Computed values

Ca2MnSi2O7 [P-421m] / DFT-r2SCAN / maximum site-projected spin moment 4.500 Bohr magnetons